Computed values

| Formula | System | Method | Remark | ¹⁷O QCC (C_Q) [MHz] | Quadrupolar asymmetry parameter η_Q |
|---|---|---|---|---|---|
| amorphous InGaZnO4 of low density (5.24 g/cm³) | O atom (neighbours Zn at 2.06 Å (which has 3 O), In at 2.13 Å (5 O), In at 2.15 Å (6 O), In at 2.19 Å (5 O); 3.25 Å from the defect) at interstitial H (charge -1; as H on metal; nearest metals Zn at 1.6 Å, Zn at 1.7 Å, In at 3.3 Å, Zn at 3.4 Å and Zn at 3.4 Å) | DFT-r2SCAN | such values missed their lab check; a learned potential made the glass; usually not the lowest form at this charge | 2.95 | 0.67 |
| In-Ga-Zn oxide (amorphous, 1:1:2 metal atomic ratio) | O atom (bonded to 1 In, 1 Ga and 1 Zn; 3.59 Å from the defect) at an O vacancy (charge 0; the missing O was bonded to 1 In and 2 Zn; nearest metals In at 1.8 Å, Zn at 1.8 Å, Zn at 2.2 Å, Zn at 2.8 Å and In at 3.4 Å) | DFT-r2SCAN | such values missed their lab check; a learned potential made the glass | 4.42 | 0.40 |